| Crystal | Space group | Case | Theory | Remark | Formation energy E_f [eV] |
|---|---|---|---|---|---|
| SnZrCl6 | #148 | neutral Sn-on-Zr antisite defect (Sn_Zr), vs. pure elements, 32 atoms/cell | r2SCAN | doubtful: it includes the strain energy of another functional's geometry | 4.97 |
| LaNi2Al3 | #191 | neutral Ni-on-Al antisite defect (Ni_Al), vs. pure elements, 36 atoms/cell | r2SCAN | - | 0.80 |
| Ga3AlPAs3 | #25 | neutral Ga-on-P antisite defect (Ga_P), vs. pure elements, 32 atoms/cell | r2SCAN | - | 3.10 |
| Y2TiPd9 | #123 | neutral Pd vacancy defect (v_Pd) (site 4 of 4), vs. pure elements, 24 atoms/cell | LDA | doubtful: it includes the strain energy of another functional's geometry | 2.17 |
| MoPt9In2 | P4/mmm | neutral Pt vacancy (site 2 of 4), 24-atom cell, from the pure elements | PBEsol | - | 0.85 |
| Pt5GaAs | #123 | neutral H in an interstitial position (H_i), vs. pure elements, 28 atoms/cell | r2SCAN | - | 2.30 |
| AgInS2 | #160 | neutral In vacancy defect (v_In), vs. pure elements, 28 atoms/cell | r2SCAN | - | 4.32 |
| Sr4MoVO8 | #65 | neutral Sr vacancy defect (Va_Sr) (site 2 of 2), vs. pure elements, 28 atoms/cell | WC | doubtful: it includes the strain energy of another functional's geometry | 4.32 |
| Au12Ag3Zn | #123 | neutral Au vacancy defect (v_Au) (site 1 of 5), vs. pure elements, 32 atoms/cell | r2SCAN+SOC | - | 0.71 |
| MgAu5Al | #123 | neutral Au vacancy defect (v_Au) (11-fold site), vs. pure elements, 28 atoms/cell | r2SCAN | doubtful | 0.89 |
| CuGaCl2I2 | #1 | neutral Cu vacancy defect (v_Cu), vs. pure elements, 36 atoms/cell | PET-OMat-S (machine-learned potential) | - | 0.11 |
| La5Y3S8 | #166 | neutral Y-on-La antisite defect (Y_La) (site 1 of 3), vs. pure elements, 32 atoms/cell | LDA | doubtful: it includes the strain energy of another functional's geometry | 0.19 |
| Hf2Zn3In | Fmmm | neutral Hf-on-In antisite, 36-atom cell, from the pure elements | r2SCAN+rVV10+SOC | doubtful: it includes the strain energy of another functional's geometry | 1.50 |
| SrPdNiSb2 | #129 | neutral Ni vacancy defect (v_Ni), vs. pure elements, 30 atoms/cell | rMS-RPBEl | doubtful: it includes the strain energy of another functional's geometry | 0.30 |
| CaCuAl | #139 | neutral Ca vacancy defect (v_Ca), vs. pure elements, 30 atoms/cell | HSE06 | doubtful: it includes the strain energy of another functional's geometry | 2.67 |
| Ba2MgUO6 | Fm-3m | neutral H interstitial, 40-atom cell, from the pure elements | r2SCAN | doubtful: it includes the strain energy of another functional's geometry | 0.57 |